Within rev-vdW-DF2, the band of the umbrella of SnH3 bonded to Si (one mode per cell) at the reacting site after the step SnH4(g) → SnH3* + H* (at the two atoms of one dimer (bare Si and bare Si)) on clean Si(001)-(2×1) surface (cell area 2.4 nm²) (remark: not checked against measurements; the product may have lower forms) is found to have an IR intensity per cell with the field normal to the surface of 99 km/mol.